Computed values

r2SCAN predicts that Y2WCrC3 (space group Cm, No. 8) has a magnetic moment per atom of 0.13 Bohr magnetons per atom.

r²SCAN+rVV10 predicts that SrCa$_{3}$Ni (space group Pmn2$_{1}$, no. 31) has a ρ × λ (worst axis) of 46.8 ×10⁻¹⁶ Ω m².